YTiB4 in #47; hybrid DFT (HSE06) (remark: doubtful: it includes the strain energy of another functional's geometry); energy of mixing from YB2 and TiB2 in the P6/mmm structure: 104.8 meV/atom